With r2SCAN, we obtain for intermetallic HfCo4Cu [#216] a L* of 81, an a* coordinate in CIELAB color space of 1, a CIELAB b* (+ yellow, − blue) of 6 and a C* value in CIELAB color space of 6.
With r2SCAN, we obtain for Zr9Mo4Si [P63/mmc] a reflectance at a wavelength of 450 nm of 57 %, a reflectance at a wavelength of 550 nm of 60 %, a reflectance at a wavelength of 633 nm of 60 % and a reflectance at a wavelength of 650 nm of 60 %.
With r2SCAN, we obtain for copper gold gallium antimonide (CuAu7Ga2Sb2) [#139] a Drude plasma energy ħΩ_p of 5.77 eV, a root-mean-square Fermi velocity of 9.08 ×10⁵ m/s, a λ × ρ_0 of 14.8 ×10⁻¹⁶ Ω m², a minimum unscreened plasma frequency of 2.92 eV, a largest principal value of ω_p of 6.76 eV and a ρλ product along the best axis of 10.9 ×10⁻¹⁶ Ω m².
With r2SCAN, we obtain for intermetallic Ca2Ni2Ir [#15] a reflectance at a wavelength of 450 nm of 48 %, a reflectance at a wavelength of 550 nm of 50 %, a reflectance at a wavelength of 633 nm of 53 % and a reflectance at a wavelength of 650 nm of 54 %.
With r2SCAN, we obtain for Zr3Ti3NiAs2 [P-62m] a modulus of rigidity (G) of 76.7 GPa, a modulus of elasticity in tension of 195 GPa, a Poisson's ratio of 0.27, a calculated density of 6.61 g/cm^3, a bulk modulus of 140 GPa and a universal anisotropy index A^U of 0.34.
Calculations on lead zirconium fluoride (Pb2ZrF8) [#62] with r2SCAN yield a computed VBM–CBM gap of 6.00 eV.
Calculations on strontium europium silver arsenide (SrEuAg2As2) [#164] with r2SCAN yield a magnetic moment of 1.17 Bohr magnetons per atom.
With r2SCAN, we obtain for barium copper oxide (Ba4Cu2O7) [#14] a modulus of rigidity (G) of 42.6 GPa, a modulus of elasticity in tension of 110 GPa, a Poisson's ratio of 0.29, a calculated density of 6.28 g/cm^3, a bulk modulus of 88.7 GPa and a universal anisotropy index A^U of 0.15.
Calculations on Cu3TeS3F [#160] with r2SCAN yield a K/G of 3.27, a longitudinal sound velocity of 4.41 km/s, a shear wave velocity of 2.05 km/s, an average speed of sound of 2.31 km/s, a Θ_D of 260 K and a κ_min of 0.68 W m⁻¹ K⁻¹.
Calculations on magnesium ruthenium gallium boride (Mg3Ru3Ga2B) [#189] with r2SCAN yield a product of resistivity and electron mean free path along the least favourable axis of 34.7 ×10⁻¹⁶ Ω m².
Calculations on terbium erbium chloride (TbErCl6) [#5] with r2SCAN+rVV10 yield a minimum Er–Cl interatomic distance of 2.61 Å and a minimum Tb–Cl interatomic distance of 2.65 Å.
Calculations on intermetallic YMgRh4Ga2 [#123] with r2SCAN yield a Re ε_r at 633 nm wavelength of 3.6 and a dielectric loss factor ε″ at 633 nm wavelength of 23.
With r2SCAN, we obtain for barium copper phosphide (BaCuP2) [#10] a D(E_F) of 0.25 per eV per atom.
Calculations on calcium tantalum niobium nitride (Ca3TaNb3N8) [#166] with r2SCAN yield an elastic constant C11 of 419 GPa, an elastic constant C12 of 95.8 GPa, an elastic constant C13 of 79.0 GPa, an elastic constant C33 of 329 GPa, an elastic constant C44 of 109 GPa and an elastic constant C14 of -15.5 GPa.
With r2SCAN, we obtain for η-Mo3Co3C (remark: metallic, and in good metals electrons carry most of the heat) a K/G of 2.41, a longitudinal sound velocity of 6.38 km/s, a shear wave velocity of 3.30 km/s, an average speed of sound of 3.70 km/s, a Θ_D of 480 K and a κ_min of 1.4 W m⁻¹ K⁻¹.
Calculations on Ca2Rh5InGa2 [P4/mbm] with r2SCAN yield a magnitude of e²qQ/h at the In site of 73.7 MHz, a highest-frequency In NQR line of 12.3 MHz, an EFG V_zz (Ga) of 2.24 ×10²¹ V/m², an asymmetry parameter of the electric field gradient at Ga of 0.33, a magnitude of e²qQ/h at the Ga site of 9.26 MHz and a highest-frequency Ga NQR line of 4.71 MHz.
With r2SCAN, we obtain for Li6AsS5At [#1] a centre of gravity of the occupied At 6p states with respect to the top of the valence band of -0.77 eV.
With r2SCAN, we obtain for intermetallic La2PdAl7 [#109] a Re ε_r at 633 nm wavelength of -2.8 and a dielectric loss factor ε″ at 633 nm wavelength of 27.
Calculations on Ac3Bi2Te [Immm] with r2SCAN+rVV10 yield a mean Bader basin volume V_Bader of Ac of 29.2 Å^3, a mean Bader basin volume V_Bader of Bi of 50.5 Å^3 and a mean Bader basin volume V_Bader of Te of 47.4 Å^3.
Calculations on Tb2SiI2 [P-3m1] with r2SCAN+rVV10 yield an ab-plane effective electron mass of 0.20 m₀ and an electron mass parallel to the c-axis of 1.3 m₀.
With r2SCAN+rVV10, we obtain for cesium cerium plutonium telluride (Cs3Ce2PuTe6) [#12] a magnetic moment of 0.58 Bohr magnetons per atom.
With r2SCAN, we obtain for iron nickel antimonide (Fe2Ni9Sb) [#123] a D(E_F) of 0.55 per eV per atom.
Calculations on YCrOSe2 [#12] with r2SCAN yield a K_0 of 101 GPa.
Calculations on BaAg2(CO3)2 [P-3] with r2SCAN+rVV10 yield an effective mass of holes in the a–b plane of 3.6 m₀ and a hole mass parallel to the c-axis of 30 m₀.